Calculated properties

We ran r²SCAN+D3(BJ) on AsFCl2 [Cm] (remark: doubtful: it relaxed to a cell whose proportions differ from the given one's by over 8%) and found that its lowest zone-center optical phonon frequency (negative if imaginary) is 58.17 1/cm.